Computed values

At the CCSD(T)-corrected RPA+rSE//r²SCAN+rVV10 level, SiH2Cl2 on trimethylsilylated α-cristobalite SiO2(101) (2.4 OSiMe3 and 2.4 OH per nm²) (coverage 0.61 per nm², intact) (remark: not checked against measurements; distant slab atoms move, so it may depend on the cell's size; one of several forms of this termination) shows an adsorption energy (negative if bound) of -0.43 eV.